Computed values

| Formula | Space group | System | Theory | Remark | Surface energy [J m⁻²] |
|---|---|---|---|---|---|
| beta-sodium metavanadate | Pnma, No. 62 | (100) slab, alternative termination | r2SCAN+rVV10 | perhaps lowered by a distortion | 0.82 |
| ZrTe2 | P-3m1 | (0001) surface | vdW-DF3-opt2 | - | 0.22 |
| Zr<sub>4</sub>HfN | C2/c, No. 15 | (111) slab | DFT (r2SCAN) | - | 1.91 |
| TlSe-type thallium indium diselenide | - | (110) slab | r2SCAN+rVV10 | - | 0.31 |
| YSb<sub>15</sub>Br<sub>48</sub> | Cm, No. 8 | (110) slab | r2SCAN+rVV10 | - | 0.17 |
| WTa<sub>18</sub>Ge<sub>11</sub> | C2, No. 5 | (11-1) slab | DFT (r2SCAN) | - | 1.92 |
| Ga<sub>3</sub>Pd<sub>4</sub>La<sub>2</sub> | Cmce, No. 64 | (010) slab | DFT (r2SCAN) | - | 1.07 |
| MoY<sub>6</sub>O<sub>12</sub> | R-3, No. 148 | (0001) slab | DFT (r2SCAN) | - | 0.86 |